DFT results

1. SrPb2Te3 (space group P-3m1): HSE theoretical Eg^dir 1.714 eV, hole conductivity effective mass (directional harmonic mean) 0.262 m0, Voigt–Reuss–Hill shear modulus 23.49 GPa, E_VRH 58.74 GPa, elastic constant C11 68.39 GPa, elastic constant C12 18.66 GPa
2. CH4N2O (space group P21/c): r2SCAN+D3(BJ) theoretical Eg^dir 5.269 eV
3. Ag2SbScSe4 (space group Ama2), same cell size and shape as Ag2SbGaSe4: B1WC theoretical Eg^dir 1.335 eV
4. Cd4MgSe5 (space group I-4): r2SCANh theoretical Eg^dir 1.970 eV